DFT results

amorphous InGaZnO4 with a low mass density of 5.53 g cm⁻³, O atom (bonded to 1 In, 1 Ga and 2 Zn; 2.92 Å from the defect) at interstitial H (charge +1; as a hydroxyl; nearest metals Zn at 2.5 Å, In at 2.6 Å, In at 2.6 Å, In at 2.7 Å and Ga at 2.9 Å) / r2SCAN (remark: such values missed their lab check; a learned potential made the glass; the sign means little, as η is near 1) / quadrupole coupling C_Q of ¹⁷O: -2.90 MHz / field-gradient asymmetry η: 0.96